First-principles data

When an O vacancy with added 2 H near the interface of amorphous SiO2 on β-Ga2O3(-201) (1.0 Å into the β-Ga2O3 from interface 1) is calculated with HISS (remark: one site in one model; a metastable level in HSE06; the passivant doesn't stay bonded at the defect; the defect moves or rebonds away from this site; its depth differs with its charge; the same calculation in HSE06 missed its lab check), the ε(+3/+2) − E_VBM(β-Ga2O3) is 2.20 eV. We ran HISS on N on O's site with added H near the interface of amorphous Al2O3 on β-Ga2O3(-201) (1.1 Å into the β-Ga2O3 from interface 1) (remark: one site in one model; a metastable level in HSE06; the passivant doesn't stay bonded at the defect; its depth differs with its charge; the same calculation in HSE06 missed its lab check) and found that its ε(+1/0) − E_VBM(β-Ga2O3) is 1.79 eV.